Computed values

| compound | space group | case | theory | remark | total energy with respect to the Pm-3m structure [meV per atom] |
|---|---|---|---|---|---|
| hexagonal LaSb | P6₃/mmc | - | DFT-HSE06 | doubtful: it includes the strain energy of another functional's geometry | -75.32 |
| SmNiO3 | Pm-3m | started as P4/mmm | rVV10+U+SOC | doubtful: it includes the strain energy of another functional's geometry | -0.03 |